Calculated properties

[PBEsol+D3(BJ)] MgCd6Te7 (Cm), substitutional Zn on the Cd site (site 3 of 3), substitution level 1/12 (remark: doubtful: it includes the strain energy of another functional's geometry): energy of substitution = 0.07 eV
[PBEsol] Ca2Ga2O5 (Ima2), substitutional Pb on the Ca site, substitution level 1/8: energy of substitution = 4.60 eV
[PBEsol] zincblende indium(III) antimonide, substitutional Au on the In site, substitution level 1/16: energy of substitution = 0.96 eV
[PET-OMat-S (machine-learned potential)] cubic calcium metasilicate perovskite (Pm-3m), substitutional Be on the Si site, substitution level 1/7: energy of substitution = 3.97 eV
[r2SCAN+rVV10+SOC] Ga3AlP2As2 (Amm2), substitutional Si on the As site, substitution level 1/8 (remark: doubtful: it includes the strain energy of another functional's geometry): energy of substitution = 1.92 eV
[r2SCAN+rVV10] LaZrNi4Ga2 (P-6m2), substitutional Pb on the Ga site, substitution level 1/8: energy of substitution = 1.29 eV
[PBEsol] Ba3LaSn2O9 (P-3m1), substitutional In on the Sn site, substitution level 1/4: energy of substitution = 2.50 eV
[r²SCAN] Ga2Te5 (I4/m), Ti substituting for Te (4-fold site), 1 in 40: energy of substitution = -0.48 eV
[r²SCAN] Sc4ZrRh5 (P4/mmm), Nb substituting for Zr, 1 in 4: energy of substitution = 1.30 eV
[PBEsol] AgCu7 (P2/m), Cd substituting for Cu (site 5 of 5), 1 in 28: energy of substitution = 0.22 eV
[PBEsol] Pb7STe6 (P-1), substitutional In on the Pb site (site 4 of 4), substitution level 1/14: energy of substitution = 0.51 eV
[HSE06] A15 V3Ni, substitutional Mn on the Ni site, substitution level 1/8: energy of substitution = 1.35 eV
[r²SCAN] LiN3 (lithium azide) (R-3m), substitutional C on the N site (1-fold site), substitution level 1/24: energy of substitution = 2.69 eV
[PBEsol] Li7AuN2 (Cmmm), substitutional O on the N site, substitution level 1/12: energy of substitution = -4.27 eV
[PET-MAD-S 1.6+D3(BJ) (machine-learned potential)] 4H-tin(IV) sulfide (P63mc), substitutional I on the S site (site 2 of 2), substitution level 1/16: energy of substitution = 0.24 eV
[PBEsol] Ru2Al3 (I4/mmm), substitutional Sb on the Ru site, substitution level 1/10: energy of substitution = 3.10 eV
[rev-vdW-DF2] Hf2ZrTiSe8 (P1), substitutional Cl on the Se site (site 4 of 8), substitution level 1/16: energy of substitution = -0.71 eV
[r2SCAN+rVV10] TiRuSi (Pnma), As substituting for Si, 1 in 8 (remark: doubtful: it includes the strain energy of another functional's geometry): energy of substitution = 0.11 eV
[HSE06] w-BN (P63mc), Cu substituting for B, 1 in 24 (remark: doubtful: it includes the strain energy of another functional's geometry): energy of substitution = 8.88 eV
[rev-vdW-DF2] WMoS2Te2 (P21/m), substitutional I on the S site (next to 3 W), substitution level 1/8 (remark: doubtful: it includes the strain energy of another functional's geometry): energy of substitution = 0.85 eV
[r²SCAN] chalcostibite copper antimony disulfide, substitutional Si on the S site (3-fold site), substitution level 1/16 (remark: doubtful): energy of substitution = 2.48 eV
[GAM] SrPtZn (P-6m2), substitutional Ni on the Zn site, substitution level 1/8 (remark: doubtful): energy of substitution = 0.73 eV
[r²SCAN] Ba2MgZn3Si4 (P-4m2), substitutional La on the Ba site, substitution level 1/8: energy of substitution = -0.95 eV
[PBEsol+D3(BJ)] ordered Sn0.2Si0.8C (P3m1), substitutional Sb on the Si site (site 1 of 4), substitution level 1/16 (remark: doubtful: it includes the strain energy of another functional's geometry): energy of substitution = 4.04 eV
[PET-MAD-S 1.6 (machine-learned potential)] Nb3Si2 (P4/mbm), substitutional Pb on the Si site, substitution level 1/12: energy of substitution = 3.37 eV
[r²SCAN] ordered Si0.5Ge0.375Sn0.125 (C2), substitutional Pb on the Sn site, substitution level 1/6: energy of substitution = 0.71 eV
[PBEsol] Cu3Au-type MnNi3, substitutional As on the Ni site, substitution level 1/24 (remark: doubtful): energy of substitution = -0.65 eV
[AM05] Ta3Zn2N (P4132), substitutional Hf on the Ta site, substitution level 1/12 (remark: doubtful: it includes the strain energy of another functional's geometry): energy of substitution = -0.28 eV
[HSE06] Cu7Al6 (R-3m), Ag substituting for Cu (12-fold site), 1 in 28 (remark: doubtful: it includes the strain energy of another functional's geometry): energy of substitution = 0.57 eV
[r2SCAN+rVV10] SrAu2ZnSn (I-4m2), substitutional Co on the Zn site, substitution level 1/5 (remark: doubtful: it includes the strain energy of another functional's geometry): energy of substitution = 1.26 eV
[TM] Cd2HgSeTe2 (P3m1), substitutional Cl on the Se site (site 1 of 2), substitution level 1/6 (remark: doubtful: it includes the strain energy of another functional's geometry): energy of substitution = 0.27 eV
[optPBE-vdW] Ba2LaRuO6 (R-3), substitutional Y on the La site, substitution level 1/4 (remark: not the ground state; doubtful: it includes the strain energy of another functional's geometry): energy of substitution = -0.07 eV